Calculated properties

## BiKMg (P4/nmm, No. 129)
HSE06 results
highest Γ-point phonon frequency of the simulation cell: 252.6 cm-1

## NiGa2S4 (C2/m), -4.5% uniaxial strain along [010], other dimensions held
rVV10 results
highest Γ-point phonon frequency of the simulation cell: 408.6 cm-1
highest spin moment of any atom: 1.160 μB
strain-induced change in total energy: 16.23 meV/atom
uniaxial stress σ (positive in tension): -5.927 GPa

## Ge4Ta3V4W (I4mm, No. 107)
MACE-MPA-0 (machine-learned potential) results
highest Γ-point phonon frequency of the simulation cell: 280.7 cm-1

## ordered Mo0.5W0.5O2 (P4/mmm, No. 123)
SOGGA results
remark: doubtful: a missing or small moment may come from starting with too little spin, or none
highest Γ-point phonon frequency of the simulation cell: 586.3 cm-1
highest spin moment of any atom: 1.659 μB

## BiO8SbV2 (P2, No. 3)
r2SCAN results
highest Γ-point phonon frequency of the simulation cell: 902.2 cm-1
energy relative to the composition-weighted average of BiVO4 and SbVO4 in their C2 forms: 5.725 meV/atom

## Hg2SSe3Te2 (Cm, No. 8)
HSE06+D3 results
highest Γ-point phonon frequency of the simulation cell: 320.6 cm-1

## BaO3Sn (Pnma, No. 62)
r2SCAN results
highest Γ-point phonon frequency of the simulation cell: 692.9 cm-1

## Ir3Mo (Pm-3m, No. 221)
PBEsol results
highest Γ-point phonon frequency of the simulation cell: 195.6 cm-1
Poisson's ratio from the Hill-averaged bulk and shear moduli: 0.238
polycrystalline P-wave velocity: 5.915 km/s
polycrystalline transverse sound velocity: 3.466 km/s
Debye characteristic temperature from elastic data: 471.8 K

## Rb4Li2BiSb (Amm2)
HSE06 results
highest Γ-point phonon frequency of the simulation cell: 425.1 cm-1
energy relative to the composition-weighted average of Rb2LiBi and Rb2LiSb in their Cmcm forms: 0.322 meV/atom

## AlRuTi (I4mm, No. 107)
PET-OMat-S (machine-learned potential) results
highest Γ-point phonon frequency of the simulation cell: 366.9 cm-1
energy relative to the composition-weighted average of RuAl2 and RuTi2 in their I4/mmm forms: -12.75 meV/atom

## As2CsH2Rb (Cm, No. 8)
HSE06 results
highest Γ-point phonon frequency of the simulation cell: 2042 cm-1
energy relative to the composition-weighted average of CsAsH and RbAsH in their C2/m forms: 4.107 meV/atom

## Mn2Pb (P63/mmc, No. 194)
HSE06 results
remark: doubtful
highest Γ-point phonon frequency of the simulation cell: 152.5 cm-1